With DFT-LDA, we obtain for K2CuO2 (I4/mmm) a density of states within about 0.2 eV of the Fermi level of 0.795 states/eV per atom, a spin polarisation near the Fermi level of -99.99 % and a largest spin moment on one atom of 0.360 μB. With DFT (PBEsol), we obtain for BaSrPbV2O8 (R3m) (remark: doubtful: the cell and its end members may not have kept one structure) an energy of mixing from Ba2SrV2O8 and SrPb2V2O8 in the R-3m structure of 0.777 meV/atom. With DFT-LDA, we obtain for ordered Mg0.4Zn0.6S0.4Te0.6 (11-20) (#160) (8.4 Å thick layer) (remark: doubtful: it includes the strain energy of another functional's geometry) a surface energy of 0.4 J/m². Calculations on magnesium substituting for zinc (site 3 of 6) in ZnSe (#8) (site fraction 1/18) with DD-RSH-CAM yield a calculated widest gap near the Fermi level of 2.913 eV and a calculated gap between filled and empty levels of 2.913 eV. As measured, undoped ZnSe (zincblende, F-43m) has a band gap of 2.7 eV (298 K).